First-principles data

Calculations on ordered Sr₀.₇₅Ca₀.₂₅Se (Cmmm, #65) with r2SCAN+rVV10 shifted to the HSE06 gap yield an energy at which direct absorption first reaches 1 per micrometre of 3.66 eV, a theoretical absorption onset relative to the band gap of 0.64 eV, an energy at which direct absorption first reaches 10 per micrometre of 3.83 eV, a direct absorption coefficient at 589 nm of 0.00 per μm and an ideal solar conversion efficiency of a 0.5 micron thick PV cell without phonon-assisted absorption of 0.7 %.
Calculations on cesium nickel chloride (CsNiCl₃) (P6₃/mmc, #194) with r2SCAN+U+rVV10 shifted to the HSE06 gap yield an energy at which direct absorption first reaches 1 per micrometre of 4.59 eV, a theoretical absorption onset relative to the band gap of 0.12 eV, an energy at which direct absorption first reaches 10 per micrometre of 5.06 eV, a direct absorption coefficient at 589 nm of 0.00 per μm and an ideal solar conversion efficiency of a 0.5 micron thick PV cell without phonon-assisted absorption of 0.0 %.